We ran HISS on the As2GaIn3N2(010) surface (Cm, no. 8) (t_film = 3.8 Å) and found that its calculated E_g is 2.79 eV.
We ran PBEsol+D3(BJ) on a neutral oxygen vacancy defect (site 7 of 8) in silica (SiO2) (P1, no. 1) (Si-rich limit, 24-atom supercell) (remark: doubtful: it includes the strain energy of another functional's geometry) and found that its formation energy is 1.49 eV.
We ran HSE on the Mg-Pt-Al compound Mg3Pt3Al2 (P6_3/mcm, no. 193) and found that its electronic density of states near the Fermi level (within about 0.4 eV) is 0.304 states/eV per atom.
When Ti3CrN4 (titanium chromium nitride) (Cmmm, no. 65) is calculated with GGA-PBEsol, the electronic density of states near the Fermi level (within about 0.4 eV) is 0.491 states/eV per atom, the spin polarisation of the electronic states near the Fermi level is -2.23 % and the maximum site-projected spin moment is 1.613 μB.
We ran HSE on the (110) surface of FeCoGaSi (iron cobalt gallium silicide) (F-43m, no. 216) (t_film = 7.9 Å) (remark: doubtful: the cells may be in different spin or electronic states, so their differences needn't come from the stated change) and found that its electronic density of states near the Fermi level (within about 0.2 eV) is 0.318 states/eV per atom.
When Ti2AlN (titanium aluminum nitride) (R3m, no. 160) is calculated with r²SCAN, the cell length a is 2.968 Å and the lattice constant c is 20.56 Å.
When copper substituting for iridium in Mg-Ta-Ir-Zn compound MgTaIrZn (F-43m, no. 216) (site fraction 1/8) is calculated with PET-OMat-S+D3(BJ) (machine-learned potential), the substitutional energy is 2.06 eV.
When the (0001) surface of Fe-Ni compound Fe4Ni (R-3m, no. 166) (t_film = 10.0 Å) is calculated with SOGGA, the calculated E_g is 0.00 eV.